Calculated properties

| Formula | Space group | System | Method | Volume [Å³ per atom] |
|---|---|---|---|---|
| monoclinic Al5AsGaP5 | Cm | - | GFN1-xTB (tight binding) | 21.6 |
| trigonal GaIn5S3Se3 | P3m1 | +2.25% biaxial strain in the (0001) plane | HSE06+D3(BJ) | 26.7 |